Calculated properties

According to HSE06, Nb_Zr in ordered Hf0.75Zr0.25O2 (I-42m, tetragonal) has a transition level above valence band (+1/0) of 3.83 eV, a transition level below conduction band (+1/0) of 2.34 eV, a transition level above valence band (0/-1) of 4.40 eV and a transition level below conduction band (0/-1) of 1.77 eV.
According to r²SCAN+rVV10, neutral v_V in Cu1 O4 V1 (Imma, orthorhombic) (μ_V at the V-rich limit) has a defect formation energy of 11.22 eV.
According to PBE0, the Ba_Hf-S_O complex in monoclinic HfO2 (P2_1/c, monoclinic) (remark: the host may rearrange around Ba_Hf(0)) has a binding energy (positive if they attract) (Ba_Hf(0) + S_O(+2) → Ba_Hf–S_O(+2)) of 3.60 eV.
At the HSE06 level, the (110) surface of GaTi2V2Se8 (Imm2) (ending in 4 Se over TiV, from the bulk band edges) shows an ionization potential of 6.02 eV.